DFT results

HSE06 on r²SCAN geometries predicts that CdTe (F-43m) with Li on 6.25% of the Cd sites (9.0×10²⁰ cm⁻³) (periodic array of neutral dopants, at the undoped r2SCAN+rVV10 lattice, no spin-orbit coupling) (remark: not checked against measurements) has a Fermi level below the valence band edge (undoped host with as many holes in rigid bands) of 0.206 eV and a density of states at the Fermi level (undoped host with as many holes in rigid bands) of 6.9e+21 per eV per cm³.

r2SCAN meta-GGA predicts that Si₃Ge:Zn (P-4m2, [Zn] = 7.5×10²⁰ cm⁻³, 2.08% of Si sites) (chemically ordered alloy, neutral supercell dopants, site coordinated by 2 Si + 2 Ge, host r2SCAN lattice constants, mm2 site symmetry, SOC neglected) (remark: not checked against measurements; another form is close in energy, and other methods may prefer it) has a Fermi level below the valence band edge (undoped host with as many holes in jellium) of 0.427 eV.

HSE06 on r²SCAN geometries predicts that CdTe (F-43m) with Sb on 6.25% of the Te sites (9.0×10²⁰ cm⁻³) (periodic array of neutral dopants, at the undoped r2SCAN+rVV10 lattice, no spin-orbit coupling) (remark: not checked against measurements) has a Fermi level below the valence band edge (undoped host with as many holes in rigid bands) of 0.206 eV and a density of states at the Fermi level (undoped host with as many holes in rigid bands) of 6.9e+21 per eV per cm³.

r2SCAN meta-GGA gives Tl-doped Si₃Ge (P-4m2, 1.5×10²¹ cm⁻³, 4.17% of Si sites substituted) (chemically ordered alloy, neutral supercell dopants, site coordinated by 2 Si + 2 Ge, host r2SCAN lattice constants, mm2 site symmetry, SOC neglected) (remark: not checked against measurements; another form is close in energy, and other methods may prefer it) a Fermi level below the valence band edge (undoped host with as many holes in rigid bands) of 0.430 eV and a density of states at the Fermi level (undoped host with as many holes in rigid bands) of 5.9e+21 per eV per cm³.

TASK on r²SCAN geometries gives F-43m AlAs with [Ge_As] = 1.4×10²¹ cm⁻³ (6.25% of As sites) (regularly spaced neutral dopants, constrained to the pristine r2SCAN cell, no SO coupling) (remark: not checked against measurements) a Fermi level below the valence band edge (undoped host with as many holes in jellium) of 0.231 eV.

TASK on r²SCAN geometries gives Mg-doped GaAlAs₂ (P-4m2, 1.4×10²¹ cm⁻³, 12.5% of Al sites substituted) (non-SOC calculation, ordered alloy host at its undoped r2SCAN lattice constants, periodic neutral impurity array) (remark: not checked against measurements) a Fermi level below the valence band edge (undoped host with as many holes in jellium) of 0.294 eV.

r²SCAN on r²SCAN+rVV10 geometries gives zinc-doped γ-InSe, R3m, with Zn substituting for 2% of the In atoms (3.4×10²⁰ /cm³) (bulk, neutral dopants in a periodic supercell, site with 3 Se and 1 In neighbors below the layer midplane (along z), pristine r2SCAN+rVV10 lattice constants, 3m site symmetry, SOC neglected) (remark: not checked against measurements; another form is close in energy, and other methods may prefer it) a Fermi level below the valence band edge of 0.220 eV and a Fermi level below the conduction band edge of 1.005 eV.

LAK on r²SCAN geometries gives AlSb (F-43m) with Si on 6.25% of the Sb sites (1.1×10²¹ cm⁻³) (periodic array of neutral dopants, at the undoped r2SCAN+rVV10 lattice, no spin-orbit coupling) (remark: not checked against measurements) a Fermi level below the valence band edge of 0.274 eV and a Fermi level below the conduction band edge of 1.879 eV.

HSE06 on r²SCAN geometries predicts that InAlP2 (P-4m2) with Be on 6.25% of the In sites (6.8×10²⁰ cm⁻³) (ordered alloy, periodic array of neutral dopants, at the undoped r2SCAN lattice, no spin-orbit coupling) (remark: not checked against measurements) has a Fermi level below the valence band edge (undoped host with as many holes in jellium) of 0.233 eV.

HSE06 on r²SCAN geometries gives AlAs (F-43m) at a substitutional Mg doping level of 6.8×10²⁰ cm⁻³ (Al-site dopant fraction x = 3.12%) (regularly spaced neutral dopants, constrained to the pristine r2SCAN cell, no SO coupling) (remark: not checked against measurements) a Fermi level below the valence band edge (undoped host with as many holes in jellium) of 0.153 eV.